DFT results

Within PBEsol, B-doped wurtzite Al0.67Sc0.33N with B on 8.33% of cation sites ((0001)-oriented film at -2% biaxial strain, single Al28Sc16B4N48 special quasirandom structure, monodomain) (remark: not checked against measurements) is found to have a piezoelectric coefficient e33 of 1.70 C m⁻², a piezoelectric coefficient e31 of -0.79 C m⁻², a piezoelectric coefficient e15 of -0.38 C m⁻² and an effective e31 of a clamped film of -1.81 C m⁻².

Within r2SCAN+rVV10, polar orthorhombic (space group No. 29) HfO2 co-substituted with Y (6.25% of cation sites) and Sc (6.25% of cation sites) plus compensating O-site vacancies (3.12% of O sites) (zero stress, single Hf28Y2Sc2O62 SQS, single domain, axis 1 ∥ long axis, axis 3 ∥ P (fluorite reference)) (remark: not checked against measurements) is found to have a piezoelectric coefficient e33 of -1.07 C m⁻², a piezoelectric coefficient e31 of -0.91 C m⁻², a piezoelectric coefficient e32 of -1.22 C m⁻², a piezoelectric coefficient e15 of -0.05 C m⁻² and a piezoelectric coefficient e24 of 0.59 C m⁻².

La-doped wurtzite GaN with La on 33.3% of cation sites ((0001)-oriented film at +1% biaxial strain, single Ga32La16N48 special quasirandom structure, monodomain) was studied in r2SCAN+rVV10 (remark: not checked against measurements), where its piezoelectric coefficient e33 equals 1.24 C m⁻², its piezoelectric coefficient e31 equals -0.90 C m⁻², its piezoelectric coefficient e15 equals -0.67 C m⁻² and its effective e31 of a clamped film equals -1.50 C m⁻².

polar orthorhombic (Pca21) Hf0.5Zr0.5O2 with Ca on 3.12% of the cation sites and compensating vacancies on 1.56% of the O sites ((001) film at -2% biaxial strain, one quasi-random Zr16Hf15CaO63 cell, single domain, axis 1 the long one and 3 along the polarization as counted from fluorite) was studied in r2SCAN (remark: not checked against measurements; functionals disagree widely), where its piezoelectric coefficient e33 equals -0.58 C m⁻².